Within Boltzmann equation in r2SCAN, Na2Nb2TeS3 (R3m) (temperature: 300) is found to have an average lattice thermal conductivity at 300 K from the Boltzmann transport equation with r2SCAN of 7.90 W/mK. Within Boltzmann equation in r2SCAN+rVV10, ZrBrCl (P-3m1, #164) (temperature: 300) is found to have an average lattice thermal conductivity at 300 K from the Boltzmann transport equation with r2SCAN of 17.20 W/mK. Within Boltzmann equation in r2SCAN, Ba3Rh(CN)3 (P63/m, #176) (temperature: 300) is found to have an average lattice thermal conductivity at 300 K from the Boltzmann transport equation with r2SCAN of 1.82 W/mK. DyOCl (dysprosium oxychloride) (R-3m, #166) (temperature: 300) was studied in Boltzmann equation in r2SCAN+rVV10, where its average lattice thermal conductivity at 300 K from the Boltzmann transport equation with r2SCAN equals 13.43 W/mK, its 300 K lattice thermal conductivity (LTC) in the lowest-κ direction from r2SCAN Boltzmann transport calculations equals 1.46 W/mK, its κL,max/κL,min (r2SCAN+vdW, 300 K) equals 13.3, its mode-averaged phonon linewidth normalized by frequency at 300 K in r2SCAN with van der Waals corrections equals 1.0 % and its ratio of coherence conductivity κc to total lattice thermal conductivity κL at 300 K (BTE with the r2SCAN functional) equals 0.0 %.